Crystal, Symmetry, System, Functional, Remark, Result
La3Cu2Zn, P4/mmm, "(110) surface, 10.3 Å film", PET-OMAD-S (machine-learned potential), -, surface energy 0.70 J/m²
Co2AuS4, I41/amd, "Cu substituting for Au, 1 in 4", MACE-MPA-0 (machine-learned potential), -, substitution energy -0.93 eV
Sb₄Te₃, #12, "I_Te defect (site 2 of 3), 1 in 18", rev-vdW-DF2, doubtful: it includes the strain energy of another functional's geometry, substitution energy -0.20 eV
PtTiNb2S8, P3m1, "neutral S interstitial, 36-atom cell, from the pure elements", GGA-PBEsol, doubtful: it includes the strain energy of another functional's geometry, defect formation energy 1.27 eV